Calculated properties

## perovskite-phase KNbO3, (001)-oriented film under +1% biaxial strain, Amm2 phase, pseudocubic axes with a ≤ b
r²SCAN+rVV10 results
remark: not checked against measurements
average polar displacement of Nb along a: 0.141 Å
average polar displacement of Nb along b: 0.141 Å
mean Nb polar displacement along the c axis: 0.000 Å